DFT results

| Crystal | Symmetry | System | experimental value | Method | Remark | CBM depth below vacuum [eV] |
|---|---|---|---|---|---|---|
| YTaN2O | Pmc2_1 | (110) surface plane, 9.0 Å thin film | - | r2SCAN+rVV10 | - | 2.56 |
| In5N3P2 | R3m | (11-20) surface plane, 7.5 Å thin film | - | LDA | - | 4.89 |
| SrCuSF | P4/nmm | (100) surface plane, 17.5 Å thin film | - | PBEsol | - | 2.07 |
| Y4AlCl5 | C2/m | (010) surface plane, 3.7 Å thin film | - | r2SCAN+D3(BJ)-ATM | - | 2.81 |
| Mg2SnSiP4 | I-4 | (100) surface plane, 14.5 Å thin film | - | vdW-DF-cx | - | 3.87 |
| RbAgO2 | Cmcm | (100) surface plane, 9.3 Å thin film | - | HSE06 | - | 2.38 |
| SnO2 | Fd-3m | (001) surface, 4.5 Å film | SnO2 (P42/mnm): electron affinity 4.9 eV | HSE06@PBE | - | 4.78 |
| CsTlCu2Cl4 | I222 | (100) surface, 7.4 Å film | - | r2SCAN+D3(BJ)-ATM | - | 2.35 |
| WMoS3Se | Pm | 2D sheet, layer count 2 | - | PBE0@PBE | doubtful | 3.77 |
| CaZnPH | R-3m | (11-20) surface plane, 9.9 Å thin film | - | r²SCAN | - | 2.78 |
| In4NP3 | P3m1 | (11-20) surface plane, 10.0 Å thin film | - | BEEF-vdW | - | 4.81 |
| Cs2NiBr5 | I4mm | (100) surface plane, 7.5 Å thin film | - | PBEsol | - | 5.28 |